Simulation summary

| Formula | Symmetry | Functional | Field gradient Vzz (Ta) [×10²¹ V/m²] | Field gradient's asymmetry (Ta) | Quadrupole coupling size (Ta) [MHz] | Highest NQR line (Ta) [MHz] | Field gradient Vzz (At) [×10²¹ V/m²] | Field gradient's asymmetry (At) |
|---|---|---|---|---|---|---|---|---|
| triclinic TaSe₄At | P1̄ | r2SCAN+rVV10 | 8.55 | 0.49 | 655 | 137 | 94.0 | 0.96 |